First-principles data

crystal  system  functional  result
gaseous [(GaBr3)2]⁺  doublet, cation of: gallium tribromide dimer  ωB97X-D3(BJ)  Ga-Ga distance 3.100 Å; shortest Ga-Br distance 2.216 Å
gaseous [GaI3]2  name: gallium triiodide dimer  ωB97X-D3(BJ)  Ga-Ga distance 3.425 Å; shortest Ga-I distance 2.454 Å